Simulation summary

M-phase (P21/c) HfO2 (001) film with 6 layers of metal ions and vacuum on both sides, 2×1 cell, bare, doped with 1 N for O and 1 F for O per 53 Å² cell, dopants in the outermost cation layer | one-shot HSE06 on r2SCAN+rVV10 orbitals and geometries (remark: not checked against measurements) | solution energy (taking up HF and NH3 and giving off H2O) 0.905 eV per N